Calculated properties

CsHg₂InSe₄ (I222) by DFT-PBEsol => ΔEf -0.6 eV per atom
Ba₄PCl₅ (Immm) by DFT (r2SCAN) => ΔEf -2.5 eV per atom
Hf₂TiSe₄S₂ (P1̄) by r²SCAN+D3(BJ) => ΔEf -1.6 eV per atom
Cu₂Sn₂AsBiSb₂ (C2) by optPBE-vdW => ΔEf 0.1 eV per atom
Cd₂SnPbPSb₃ (P1) by PET-OMat-S (machine-learned potential) => ΔEf 0.0 eV per atom
TaNb3N4 (Cmm2) by DFT-PBEsol => ΔEf -1.3 eV per atom
Sc₃BiSbTe (C2/c) by DFT (r2SCAN) => ΔEf -1.1 eV per atom
Ti2Ni3Al (P4/mmm) by BLYP (remark: doubtful: it includes the strain energy of another functional's geometry) => ΔEf -0.5 eV per atom
TiWSi (Pnma) by DFT-PBEsol => ΔEf -0.6 eV per atom
PtAg₂ (Cmcm) by DFT-PBEsol => ΔEf 0.0 eV per atom
Ba₂SrO₃ (Immm) by WC (remark: doubtful: it includes the strain energy of another functional's geometry) => ΔEf -2.6 eV per atom
Sr2LaBiO6 (R-3) by r²SCAN+rVV10 => ΔEf -2.6 eV per atom